yttrium tetraboride (YB₄) in P4/mbm, N atom occupying a B lattice site (NB) (site 1 of 3), 1/32 substitution by HSE06 hybrid DFT -> substitutional energy 2.9 eV
Sn₂ZrF₈ in C2/m, Au atom occupying a Sn lattice site (AuSn), 1/6 substitution by HSE06 hybrid DFT (remark: doubtful: it includes the strain energy of another functional's geometry) -> substitutional energy 5.1 eV
stannite-type copper zinc germanium selenide, Ru atom occupying a Cu lattice site (RuCu), 1/8 substitution by HSE06 hybrid DFT (remark: doubtful: it includes the strain energy of another functional's geometry) -> substitutional energy 1.9 eV
beta-tungsten, substitutional Cu (CuW) (12-fold site), 1/32 substitution by HSE06 hybrid DFT -> substitutional energy 1.5 eV